Calculated properties

We ran r2SCAN on r2SCAN+rVV10 geometries on a surface Y atom (bonded to 5 O, and to Cl of the adsorbate; 0.9 Å below the adsorbate-free surface's top heavy atom; one of 3 alike) beside reacted HCl (split into Cl (on Y) and H (on O)) on pristine bixbyite-type Y2O3(111) (adsorbed at an areal density of 0.52/nm²) (remark: other products may be lower) and found that its Y Bader charge (ground state) is 2.21 e, its Bader charge of Y with the core hole (hole charge included) is 2.52 e and its spread of initial-state Y 3d5/2 binding-energy shifts over like sites (maximum minus minimum) is 0.17 eV.
We ran r2SCAN on the (Y_Al + O_N) complex in wurtzite AlN (charge +1, atom: Y with 4 N at 2.14 to 2.87 Å and 1 O at 2.19 Å, part of the defect) and found that its net Bader charge on Y in the ground state is 1.98 e.
When cleavage through a sheet of Y on Ru sites in the (0001) plane of Ru (P63/mmc) (3.95 Y per nm² or 1 per 4 primitive cells of the plane, neutral cell, cut between atomic planes 2.13 Å apart, with Y in the crystal before cleaving) is calculated with r2SCAN, the Y Bader charge is 1.46 e, the d_min(Y-Ru) is 2.704 Å and the expansion perpendicular to the sheet is 0.22 Å.
We ran r2SCAN on Y interstitial in a-Ru50Zr50 (inserted into the largest voids, then relaxed, average over sites) (remark: a learned potential made the glass) and found that its atoms-in-molecules (AIM) charge on Y at the saddle of the easiest diffusion jump is 1.32 e, its Bader atomic volume of Y at the saddle point of the lowest-barrier jump is 15.7 Å³, its local moment on the Y atom at the top of the lowest migration barrier is 0 Bohr magnetons and its minimum Y–neighbour separation at the saddle point of the most facile hop is 2.63 Å.